[DFT-PBEsol] tetragonal ordered Ga0.8Al0.2Sb (I-4): mean electron mass = 0.02 m_e
[DFT-PBEsol] tetragonal Ag4SbSn(101) surface (P4/mmm), 13.6 Å thick layer: mean distance to the nearest neighbour = 2.790 Å, distance between the film's outermost nuclei = 11.76 Å, shortest distance between two atoms = 2.733 Å
[hybrid DFT (HSE06)] tetragonal Cl2FRb (P4/mmm): calculated band gap = 4.3 eV
[DFT (r2SCAN)] triclinic Ni13V2(001) surface (P-1), 12.3 Å thick layer: surface energy = 2.7 J/m2
[PBEsol+DMFT] Mn2CoAl (P4mm): largest lasting moment of a d shell in the paramagnet = 3.385 μB, largest instantaneous moment of a d shell = 3.583 μB
[hybrid DFT (HSE06)] GeS2Sc3, (001)-oriented slab, approximately 11 Å thick, {110} in cubic notation, with aluminum replacing the outermost scandium: calculated band gap = 0.0 eV
[rVV10] monoclinic O3S (P21/c), substitutional Se on the O site (site 2 of 3), site fraction 1/24: substitution energy = 3.1 eV
[rVV10] monoclinic HfS6SnV (Cm): net moment = 0.1 μB/atom